Within rVV10, Kr (krypton) (P63/mmc, No. 194) is found to have an atomic volume of 42.2 Å³ per atom.
Within GLLB-SC, ZnMg2BN3 (P63/mmc, No. 194) (-1.5% biaxial strain in the (0001) plane) is found to have an electron effective mass of 0.26 m₀.